Simulation summary

Compound; Space group; System; Method; Remark; Result
the reaction Ta((CH3)3CN)(NH3)* → Ta((CH3)3CNH)(NH2)* on N-terminated ε-TaN(10-11); -; -; rev-vdW-DF2; "this method missed its lab check; a much lower path may exist"; forward activation barrier from the adsorbed reactant 1.25 eV
amorphous phase of In-Ga-Zn-O with 2:1:1 cation stoichiometry; -; "O atom (neighbours Ga at 1.85 Å (which has 4 O), Ga at 1.97 Å (5 O), In at 2.13 Å (6 O); 2.36 Å from the defect) at an O vacancy holding one H (charge +1; as H on metal; the missing O was bonded to 2 Ga and 1 Zn; nearest metals Ga at 1.9 Å, Zn at 1.9 Å, Ga at 2.4 Å, Ga at 2.4 Å and Ga at 3.4 Å)"; DFT-r2SCAN; "not checked against measurements; a learned potential made the glass; without the cell's charged background, about 0.2 eV higher per unit of positive charge; with the core hole its sign may differ"; "initial-state contribution to the O 1s binding energy shift from the average over O atoms in the defect-free film 0.19 eV; O 1s binding energy shift without final-state effects, relative to the same atom in the absence of the defect 0.46 eV"
bare (110) face of molybdenum; -; reaction Hf(NO3)4 → HfN4O12* (scission of its N-O bond), 1.12 nm² surface unit cell; rev-vdW-DF2//r2SCAN+rVV10; "not checked against measurements; other bonds change too"; reaction energy from the separated reactants to the adsorbed products -9.54 eV
amorphous InGaZnO4 of low density (4.75 g/cm³); -; "Zn atom (neighbours O at 2.01, 2.04, 2.10 and 2.10 Å; H at 1.84 and 2.00 Å; nearest metal In at 2.97 Å; 1.84 Å from the defect) at an O vacancy holding two H (charge 0; as two H on metals; the missing O was bonded to 2 In, 1 Ga and 1 Zn; nearest metals Zn at 2.0 Å, Ga at 2.4 Å, In at 2.5 Å, In at 2.5 Å and Ga at 3.3 Å)"; DFT-r2SCAN; "not checked against measurements; a learned potential made the glass; with the core hole its sign may differ"; "initial-state contribution to the Zn 1s binding energy shift from the average over Zn atoms in the defect-free film 0.05 eV; Zn 1s binding energy shift without final-state effects, relative to the same atom in the absence of the defect 0.33 eV"
non-crystalline SiO2 with 4.1 surface OH groups per square nanometer; -; "reaction O-[C5H13O2Si]* + Ru(EtCp)2 → O-Ru(EtCp)* + [C5H13O2Si]EtCp (Ru(EtCp)2 = bis(ethylcyclopentadienyl)ruthenium) at a full inhibitor layer of trimethoxy(propyl)silane (bound by Si(nPr)(OMe)3 + H* → SiC5H13O2* + CH4O; 2.8 per nm²), lateral cell area 1.45 nm², under 10 Pa of gas"; transition-state theory on optB88-vdW//r2SCAN+rVV10; "not checked against measurements; from a constrained structure, not a true saddle; one patch of a glass that a learned potential made; the final products' energy is unknown; the slab has a lower form; with estimated vibrations"; "log10(net TOF / s⁻¹) at 150 °C, without competing reactions -60.5; log10(net TOF / s⁻¹) at 250 °C, without competing reactions -49.5; log10(net TOF / s⁻¹) at 350 °C, without competing reactions -42.1"
β-Si3N4; P6_3/m; C_{Si}-C_{Si} pair, charge -1, spin 1/2, about C1 symmetry, nucleus: Si with 4 N at 1.72 to 1.76 Å, 2.77 Å from the atom with the most spin; DFT-HSE06; "this charge is never the stable one; the isotropic part lacks core polarization"; "²⁹Si principal hyperfine coupling constant (smallest in magnitude) -50.3 MHz; middle principal silicon-29 HFC value by magnitude -50.7 MHz; largest-magnitude principal component of A(²⁹Si) -60.4 MHz"
gas-phase reaction Ti(NMe2)3(OtBu) → Ti(NMe2)2(OtBu) + NMe2; -; -; CCSD(T)//PBE0-D3(BJ); not checked against measurements; BDE_298 340.5 kJ/mol
Si(100)-(2×1), with one H on each dimer atom; -; "surface Si atom (bonded to 3 Si, and to Zr of the adsorbate; level with the adsorbate-free surface's top heavy atom) beside the adsorbed product of the step Si-H* + ZrCl4 → Si-ZrCl3* + HCl, coverage 0.85 per nm²"; HSE06 ΔSCF on r2SCAN+rVV10 geometries; "its lab check passed, but had no case like this; the product may have lower forms"; "BE(Si 2p3/2) relative to E_vac of the surface prior to adsorption (single-line experimental calibration) 103.72 eV; Si 2p3/2 binding energy shift relative to the substrate peak -0.19 eV"
vacuum-separated HfO2 (110) slab containing 8 cation layers and constructed from the monoclinic structure (space group P21/c); -; oxygen replaced with nitrogen on both faces, 1 × (3 out, 2 in) per face per 38 Å² cell; HSE06 on r2SCAN+rVV10 geometries; not checked against measurements; "surface energy γ (mean of both faces, relative to the crystal and free NH3 and H2O at 0 K) 3.46 J/m²; ΔE vs. bulk m-phase (P21/c) and free NH3 and H2O at 0 K 1022.2 meV per cation; E_sub per 2 N replacing 3 O (bare film reference, NH3 source, H2O by-product, negative if favorable) 4.609 eV; absolute vacuum-level difference between the two surfaces 0.00 eV; ionisation potential shift relative to the clean slab (measured from the bulk valence band maximum, averaged over the two faces) 0.04 eV"
L21 Au2ZrIn; -; cell and coordinates from the r²SCAN meta-GGA; HSE06 + Boltzmann transport with a constant mean free path; the same calculation in r2SCAN missed its lab check; normal Hall coefficient at 295 K (low field, negative for n-type conduction) -4.29 ×10⁻¹⁰ m³/C
non-crystalline Al2O3 with 7.2 surface OH groups per square nanometer; -; reaction O-H* + Si2H6 → O-SiH3* + SiH4, 1.11 nm² surface unit cell; r2SCAN+rVV10; "one patch of a glass that a learned potential made; other bonds change too; the slab has a lower form"; bond distance of the new Si-O bond in the final state 1.61 Å
BN; F-43m; vacancy of B next to a vacancy of N, charge -1, spin 1/2, about Cs symmetry, nucleus: N with 4 B at 1.56 to 1.59 Å, 2.44 Å from the atom with the most spin; DFT-HSE06; -; "isotropic part of the nitrogen-14 hyperfine tensor 7.22 MHz; ¹⁴N anisotropic hyperfine constant b (A∥ = a + 2b) 2.33 MHz; ¹⁴N nuclear quadrupole coupling constant 0.09 MHz; spin density integrated over the atom's Voronoi cell 0.036 electrons; N_s↑ − N_s↓ in the atom's PAW sphere 0.003 electrons; p contribution to the site's PAW-sphere spin magnetisation 0.028 electrons"
Y replacing a host Hf atom at the head-to-tail 90° domain wall lying in the (011) plane of orthorhombic Hf0.5Zr0.5O2 (Pca2_1, No. 29); -; a twin that exchanges b and c, by the operation (a,c,b), cations ordered in planes that alternate along a, charge -1, defect at (0, 0, 0) of the non-polar parent's cell, one defect per 75 Å² of wall; r2SCAN+rVV10; -; "minimum bond length at Y in the minimum-energy configuration at the domain wall 2.15 Å; net Bader charge of Y at its preferred position at the wall 2.25 e; min. Y bond length (preferred domain) 2.15 Å; net Bader charge of Y in the lower-energy domain 2.24 e"
gas-phase oxidative addition Rh(acac)(cod) + NH3 → RhH(acac)(NH2)(cod); -; acac: acetylacetonate, cod: 1,5-cyclooctadiene; ωB97X-D3(BJ); a species has a lower, rearranged form; Hirshfeld partial charge on Rh in the reaction product 0.46 e
Al2O3/GaN(0001) interface; -; "O atom (bonded to 3 Al at 1.72 to 1.89 Å; 3.7 Å from the defect's centre; 2.9 Å into the amorphous Al2O3 from the interface at the Ga face (0001) of GaN) at an O vacancy (charge 0; 2.7 Å into the amorphous Al2O3 from the interface at the Ga face (0001) of GaN) in a stack"; HSE06 ΔSCF; "atoms' shifts narrowly missed their lab check; one small model of the interface; the glass has partly ordered"; O 1s core-level shift relative to the same atom in the defect-free structure -0.05 eV
gaseous GeH2Ph; -; name: dihydrido(phenyl)germanium; PBE0-D3(BJ)//ωB97X-D3(BJ); not checked against measurements; "VIE 7.49 eV; AIE 6.78 eV; EA (vertical) 1.11 eV; adiabatic electron affinity E_ea 1.66 eV; anion VDE 2.16 eV"
bare (111) face of copper; -; "reaction [C6H13S]* + Ru(tmm)(CO)3 → [C6H13S]Ru(tmm)(CO)2* + CO (Ru(tmm)(CO)3 = tricarbonyl(trimethylenemethane)ruthenium) at a full inhibitor layer of hexanethiol (bound by HexSH → C6H13S* + ½ H2; 6.1 per nm²), lateral cell area 1.48 nm², under 10 Pa of gas"; transition-state theory on r2SCAN+rVV10; "not checked against measurements; a structure isn't fully relaxed; from a constrained structure, not a true saddle; its electronic state is in doubt; the final products' energy is unknown; with estimated vibrations"; "log10(net TOF / s⁻¹) at 150 °C, without competing reactions -107.9; log10(net TOF / s⁻¹) at 250 °C, without competing reactions -87.4; log10(net TOF / s⁻¹) at 350 °C, without competing reactions -73.4"
amorphous phase of In-Ga-Zn-O with 2:3:1 cation stoichiometry; -; "O atom (bonded to 1 In and 2 Ga; 3.67 Å from the defect) at interstitial H (charge -1; as a hydroxyl; nearest metals Ga at 2.4 Å, In at 2.6 Å, Ga at 2.6 Å, In at 3.0 Å and Zn at 3.1 Å)"; DFT-r2SCAN; "such values missed their lab check; a learned potential made the glass; metals trap two of the electrons, and in HSE06 such forms are almost never as stable as charge +1"; "oxygen-17 quadrupolar coupling C_Q 5.49 MHz; EFG asymmetry parameter η 0.28"
the gas-phase dissociative electron attachment e⁻ + Au(N2) → Au⁻ + N2; -; -; B2GP-PLYP-D3(BJ)//ωB97X-D3(BJ); not checked against measurements; thermochemical onset at 0 K -2.10 eV
tetragonal (P42/nmc) ZrO2 with Y on 6.25% of the cation sites and F on 3.12% of the anion sites; -; stress-free, one quasi-random Zr30Y2O62F2 cell; r2SCAN+rVV10; this method missed its lab check; "ε_r^S (static, mean) 48.1; smallest eigenvalue of the static ε_r tensor at zero strain change 18.9; ε_2^S (static, ε_1^S ≤ ε_2^S ≤ ε_3^S, principal values) 61.4; maximum principal value of the clamped static dielectric tensor (constant strain) 64.0"
hydrogen interstitial defect in amorphous In-Ga-Zn oxide of metal composition In:Ga:Zn = 1:1:2; -; averaged over sites; HISS + transition-state theory with r2SCAN prefactors; "a learned potential made the glass; not checked against measurements; only 11 of 32 sites gave a value; in r2SCAN it would probably ionise first at some sites; a larger cell would probably lower r2SCAN's barrier at most sites"; "log10(k/s⁻¹) for the lowest-barrier M–H → hydroxyl conversion at 100 °C, q = -1 -5.4; log10(k/s⁻¹) for the lowest-barrier M–H → hydroxyl conversion at 250 °C, q = -1 -0.1; log10(k/s⁻¹) for the lowest-barrier M–H → hydroxyl conversion at 400 °C, q = -1 3.0"
gas-phase abstraction from SiH2I2 by atomic hydrogen to form SiHI2 and H2; -; -; PW6B95-D3(BJ)//ωB97X-D3(BJ); -; ΔH of reaction at 298 K -76.9 kJ/mol
gas-phase reaction B(OiPr)3 → BH(OiPr)2 + Me2CO; -; -; ωB97M(2)//PBE0-D3(BJ); not checked against measurements; enthalpy of activation at 298 K (one step) 276.1 kJ/mol
TiN; Fm-3m; Si_{Ti}; PBEsol on r2SCAN geometries; not checked against measurements; Si impurity formation energy, referenced to bulk Si and bulk Ti 3.47 eV
pair of neutral Mo and Cd atoms in vacuum; -; lowest state found, E(AB) − E(A) − E(B); scalar-relativistic Hartree-Fock; not checked against measurements; "energy relative to the separated atoms at R = 0.8 Å 580.5 eV; energy relative to the separated atoms at R = 0.9 Å 351.8 eV; energy relative to the separated atoms at R = 1 Å 222.1 eV; energy relative to the separated atoms at R = 1.1 Å 145.6 eV; energy relative to the separated atoms at R = 1.2 Å 98.47 eV; energy relative to the separated atoms at R = 1.3 Å 68.20 eV"
removal of one neutral oxygen atom from COF2⁺ in vacuum to leave CF2⁺; -; -; ωB97M-V//ωB97X-D3(BJ); not checked against measurements; fragmentation energy at 0 K 5.32 eV
adsorbate-free Ru (0001) facet; -; "C atom (in C5H5; bonded to H and 2 C, and to Ru of the surface; one of 4 alike) of the adsorbed product of the step RuCp2 → Ru(C5H5)* + C5H5*, 0.99 nm⁻² coverage"; RPBE ΔSCF on r2SCAN+rVV10 geometries; "its lab check passed, but had no case like this; the product may have lower forms"; carbon 1s electron binding energy below the Fermi level after calibration against a single experimental peak 284.03 eV
(31-40)-plane 180° domain wall of wz-BeO; -; kinked IDB*, kink spacing 3½ cells, migrating by kink motion, +2% biaxial strain perpendicular to the polar axis; r2SCAN+rVV10; -; "mean Be bond length in the bulk-like region of a domain 1.661 Å; avg. Be bond length, DW region 1.656 Å; Be mean bond length (moving domain wall, transition state) 1.653 Å"
4H-SiC(0001) surface with one OH group bonded to each topmost Si; -; reaction OH* + BuSH → SBu* + H2O (BuSH = butanethiol), 0.98 nm² surface unit cell; r2SCAN+rVV10; on the hexagonally stacked one of this polytype's two terraces; bond distance of the new Si-S bond in the final state 2.18 Å
one iridium atom on an unsupported 1H-MoSe2 monolayer with a pair of selenium vacancies stacked directly above one another in the two faces; -; initial adsorption site, periodic layer of 79 atoms per supercell; HSE06+rVV10 on r2SCAN+rVV10 geometries; -; "highest occupied level relative to vacuum on the atom side -5.45 eV; E_LUMO − E_vac (atom side) -4.19 eV"
wurtzite GaN; P63mc; As on N's site next to a vacancy of N, charge 0, spin 1/2, about Cs symmetry; DD-PBE0 on HSE06 geometries; -; "total net spin on arsenic atoms 0.00 electrons; total net spin on gallium atoms 0.63 electrons; total net spin on nitrogen atoms 0.37 electrons"
F at the Σ11 (113)[1-10] symmetric tilt grain boundary in fcc Rh; -; substituting for Rh, 2.78 solute atoms per nm²; PBEsol + Landauer transport; the same calculation in r2SCAN missed its lab check on pure metals' clean boundaries; "impurity-induced excess boundary resistance (resistance × area) 0.133 fΩ m²; areal resistance 0.334 fΩ m²; average reflection probability R 43.9 %; area-normalised Landauer conductance, G/A 1.315 ×10¹⁵ S/m²"